Simulation summary

With SevenNet-0+D3(BJ) (machine-learned potential), we obtain for ordered Ca2Si0.5Ge0.5 (P4/mmm) an average volume per atom of 29.5 Å^3/atom.
Calculations on Ga2Al2N3As(010) surface (Cm) (8.4 Å film) with GGA-PBEsol yield a calculated direct gap Eg,dir of 0.892 eV.